A Zr atom (bonded to 5 O at 2.01 to 2.33 Å and 1 Hf at 3.63 Å; 1.9 Å from the defect's centre; 3.7 Å into the amorphous Hf0.5Zr0.5O2 from the interface) at an O vacancy (charge 0; 2.7 Å into the amorphous Hf0.5Zr0.5O2 from the interface) in a stack of amorphous Hf0.5Zr0.5O2 on amorphous SiO2 was studied in HSE06 ΔSCF (remark: atoms' shifts narrowly missed their lab check; one small model of the interface), where its core-level Zr 3d binding-energy shift (relative to the mean line inside the amorphous Hf0.5Zr0.5O2 without the defect) equals -1.14 eV.
A Zr atom (bonded to 5 O at 2.01 to 2.12 Å; 3.6 Å from the defect's centre; 0.8 Å into the amorphous ZrO2 from the interface) at an O vacancy (charge +2; 4.1 Å into the amorphous ZrO2 from the interface) in a stack of amorphous ZrO2 on amorphous Al2O3 was studied in HSE06 ΔSCF (remark: atoms' shifts narrowly missed their lab check; one small model of the interface; includes a wider rearrangement of the stack), where its core-level Zr 3d binding-energy shift (relative to the same atom without the defect) equals 0.68 eV.
Hf on Zr's site next to interstitial H in monoclinic ZrO2 in P21/c (charge -1, atom: Zr with 1 H at 2.00 Å and 7 O at 2.07 to 2.36 Å, 2.0 Å from the defect) was studied in HSE06 ΔSCF on r2SCAN geometries (remark: such values missed their lab check, which had only other elements), where its core-level Zr 3d binding-energy shift (relative to the perfect crystal) equals -0.59 eV.